monoclinic HfO2 in P21/c, F on O's site next to F on O's site, charge -2, on the O site with 3 Hf at 2.04 to 2.14 Å by r2SCAN => Q_Hf (Bader, single atom at r = 1.9 Å from the defect centre) 1.80 e, Q_O (Bader, single atom at r = 2.3 Å from the defect centre) -1.32 e, Q_Hf (Bader, single atom at r = 2.4 Å from the defect centre) 2.68 e, Q_O (Bader, single atom at r = 2.4 Å from the defect centre) -1.37 e, Q_Hf (Bader, single atom at r = 2.5 Å from the defect centre) 2.66 e, Q_O (Bader, single atom at r = 2.7 Å from the defect centre) -1.35 e